First-principles data

Within DFT-r2SCAN, SrZr₂NbN₅ (Pnma) is found to have a formation enthalpy of -1.56 eV/atom.
Ti₂AuGa (Cmcm) was studied in DFT-r2SCAN, where its formation enthalpy equals -0.50 eV/atom.
Within r²SCAN+rVV10, BAsO₃Se (C2/m) is found to have a formation enthalpy of -1.48 eV/atom.
Within DFT-r2SCAN, MgAu (I41/amd) is found to have a formation enthalpy of -0.53 eV/atom.
LaPd6Si3 (Pnma) was studied in DFT-r2SCAN, where its formation enthalpy equals -0.80 eV/atom.
Within DFT-r2SCAN, Cs₁₅V(PO₄)₄Se₄ (I4̄) is found to have a formation enthalpy of -2.09 eV/atom.
ScCr2As2 (P-3m1) was studied in r²SCAN+rVV10, where its formation enthalpy equals -0.75 eV/atom.
CuMn₂AlTe₄ (I4̄2m) was studied in DFT-r2SCAN, where its formation enthalpy equals -0.50 eV/atom.
Co3In (P21/m) was studied in DFT-r2SCAN, where its formation enthalpy equals 0.12 eV/atom.
Hf₂TiO₅ (Cmcm) (no spin) was studied in r²SCAN+U, where its formation enthalpy equals -3.36 eV/atom.
Within DFT-r2SCAN, Ni₃AlSi₂ (P6/mmm) is found to have a formation enthalpy of -0.50 eV/atom.
Mn₃SiO₈ (C2/m) was studied in DFT-r2SCAN, where its formation enthalpy equals -2.21 eV/atom.
AlHf₂O₃ (Cmmm) was studied in DFT-r2SCAN, where its formation enthalpy equals -2.92 eV/atom.
NiInO₃ (P4/mbm) was studied in r²SCAN+U, where its formation enthalpy equals -1.20 eV/atom.
Within r²SCAN+rVV10, LaTiSbS₆ (P2₁/m) is found to have a formation enthalpy of -1.20 eV/atom.
Within r²SCAN+rVV10, SnSiO₄ (P2₁) is found to have a formation enthalpy of -2.45 eV/atom.
MoS₄ (P1) was studied in r²SCAN+rVV10, where its formation enthalpy equals -0.57 eV/atom.
Within DFT-PBEsol, Nb3CrZn2C (Fd-3m) is found to have a formation enthalpy of -0.24 eV/atom.
Within DFT-r2SCAN, Ni₄Pd₃Cu (P4/mmm) is found to have a formation enthalpy of 0.00 eV/atom.
Within DFT-PBEsol, Ir₂MnGa (P4/mmm) is found to have a formation enthalpy of -0.29 eV/atom.
Y₃MgSn₂ (Pnma) was studied in DFT-r2SCAN, where its formation enthalpy equals -0.66 eV/atom.
MoSbO₅ (C2/c) was studied in r²SCAN+rVV10, where its formation enthalpy equals -1.82 eV/atom.
Mn₂FeGeO₆ (Pna2₁) was studied in r²SCAN+U, where its formation enthalpy equals -1.84 eV/atom.
KMgFe(PO₄)₂ (P2₁/c) was studied in r²SCAN+U, where its formation enthalpy equals -2.56 eV/atom.